Simulation summary

compound & symmetry & system & functional & remark & Se 3d XPS chemical shift relative to the defect-free host [eV] & initial-state term of ΔE_B(Se 3d) (defective minus perfect crystal) [eV] & screening contribution to the Se 3d binding-energy shift with respect to the pristine crystal [eV] \\
\hline
2H-WSe2 & P63/mmc & O on Se's site next to interstitial H, 2H polytype, at the measured lattice, charge +1, atom: Se with 3 W at 2.52 Å and 1 O at 2.86 Å, 2.9 Å from the defect & r2SCAN ΔSCF & such values missed their lab check, which had only other elements & 0.44 & 0.43 & 0.01 \\